When Sc4O4Se3 (#38) is calculated with r²SCAN+rVV10, the magnetization M is 0.00 μ_B/atom.